DFT results

[PET-OMat-S (machine-learned potential)] Sc4RuPd2Zn (R-3m): enthalpy of formation = -0.70 eV atom⁻¹
[HSE] Sc2ZrNiCu2Ga3 (Cm) (remark: doubtful: it includes the strain energy of another functional's geometry): enthalpy of formation = -0.59 eV atom⁻¹
[LDA] NiAuIn4 (P4/mmm) (remark: doubtful: it includes the strain energy of another functional's geometry): enthalpy of formation = -0.23 eV atom⁻¹
[LAK] ZrIr2Au (P4/mmm): enthalpy of formation = -0.56 eV atom⁻¹
[r²SCAN] SnCu3O4 (Pc) (remark: doubtful: it includes the strain energy of another functional's geometry): enthalpy of formation = -0.83 eV atom⁻¹
[LDA] Ti3Ni4 (I4/mmm) (remark: doubtful: it includes the strain energy of another functional's geometry): enthalpy of formation = -0.35 eV atom⁻¹
[r2SCAN+D3(BJ)-ATM+SOC] Ag2S3 (R-3m): enthalpy of formation = 0.10 eV atom⁻¹
[r2SCAN+D3(BJ)] Ti3PtS8 (P-3m1): enthalpy of formation = -1.30 eV atom⁻¹
[MS2] MoCu2 (I4/mmm): enthalpy of formation = 0.18 eV atom⁻¹
[PET-OMat-S (machine-learned potential)] Mn13Sn3 (Pm-3m): enthalpy of formation = 0.12 eV atom⁻¹
[BLYP] ScNbO4 (I41/a) (remark: doubtful: it includes the strain energy of another functional's geometry): enthalpy of formation = -3.21 eV atom⁻¹
[TPSS] YGaSe3 (Pnma) (remark: doubtful: it includes the strain energy of another functional's geometry): enthalpy of formation = -1.20 eV atom⁻¹
[r²SCAN] GaB4P4Sb (Imm2): enthalpy of formation = -0.15 eV atom⁻¹
[LDA] ordered Cd0.25Hg0.5Zn0.25Te (R3m): enthalpy of formation = -0.15 eV atom⁻¹
[MACE-MPA-0 (machine-learned potential)] PdAg2Te (Cmcm): enthalpy of formation = -0.10 eV atom⁻¹
[BEEF-vdW] Cu2CdGeSe4 (P1) (remark: doubtful: it includes the strain energy of another functional's geometry): enthalpy of formation = -0.31 eV atom⁻¹
[WC] Co2Ag3Al2 (C2/m) (remark: doubtful: it includes the strain energy of another functional's geometry): enthalpy of formation = -0.01 eV atom⁻¹
[optPBE-vdW] HfTi2Se6 (C2/m): enthalpy of formation = -1.22 eV atom⁻¹
[r²SCAN] CaAlBr6 (Fm-3m): enthalpy of formation = -1.39 eV atom⁻¹
[PBE+U] Ba3Sr2V5O14 (P1): enthalpy of formation = -2.88 eV atom⁻¹
[r2SCAN+rVV10] WSnSSe3 (Cm): enthalpy of formation = -0.38 eV atom⁻¹
[r²SCAN] MnFe2CoNi (Fmm2) (remark: doubtful: it includes the strain energy of another functional's geometry): enthalpy of formation = 0.12 eV atom⁻¹
[HSE] Zr2GaB (R-3m): enthalpy of formation = -0.55 eV atom⁻¹
[MS2] Ti6InSn (Pmm2) (remark: doubtful: it includes the strain energy of another functional's geometry): enthalpy of formation = -0.27 eV atom⁻¹